Simulation summary

NaAg₃ZrSe₃S (#160) by GAM -> hole effective mass (harmonic mean over directions) 0.782 m₀, Hill shear modulus 9.22 GPa, aggregate Young's modulus Y (VRH) 24.21 GPa, highest zone-center phonon frequency of the computed cell 331.8 cm^-1, mixing energy relative to NaAg₃ZrSe₄ and NaAg₃ZrS₄ in the P-43m structure -1.302 meV atom⁻¹, VRH Poisson's ratio 0.312
WMoS₃Se (#10), two-dimensional (2D) nanosheet, 2-layer-thick film by LDA -> hole effective mass (harmonic mean over directions) 1.397 m₀
LiNbO3-type ZnSnO₃ by HSE06 (remark: doubtful) -> hole effective mass (harmonic mean over directions) 2.407 m₀
CoPS (P21/c) by PBEsol (remark: doubtful: the gap is so narrow that the bands may be inverted) -> hole effective mass (harmonic mean over directions) 0.342 m₀
CuGe₂P₃ (#9) by GAM (remark: doubtful: the gap is so narrow that the bands may be inverted) -> hole effective mass (harmonic mean over directions) 0.195 m₀; vs observed: CuGe2P3 (F-43m): hole mass = 0.56 m_e (optical effective mass, p-type, Hall and infrared reflectivity)
YNbO₄ (#13) by PBEsol -> hole effective mass (harmonic mean over directions) 1.721 m₀, Hill shear modulus 69.53 GPa, aggregate Young's modulus Y (VRH) 182.3 GPa, VRH Poisson's ratio 0.311, longitudinal wave velocity of the polycrystalline aggregate 6.694 km/s
ScAsTe (#62) by r²SCAN+SOC (remark: doubtful: the gap is so narrow that the bands may be inverted) -> hole effective mass (harmonic mean over directions) 0.340 m₀
Zr2Pd2InBi (I-42d) by PBEsol -> hole effective mass (harmonic mean over directions) 0.625 m₀
SrBiO₃ (#146) by r2SCAN (remark: doubtful) -> hole effective mass (harmonic mean over directions) 7.008 m₀
UB₂O₆ (#15) by HSE06+D3(BJ) (remark: doubtful: differences from other cells or methods may come from unequal k-meshes, smearings or other settings) -> hole effective mass (harmonic mean over directions) 7.761 m₀
K₅H₃F₂ (#12) by PBEsol+D3 (remark: doubtful) -> hole effective mass (harmonic mean over directions) 1.769 m₀
Rb₄SeTe (#166) by r2SCAN (remark: doubtful) -> hole effective mass (harmonic mean over directions) 2.691 m₀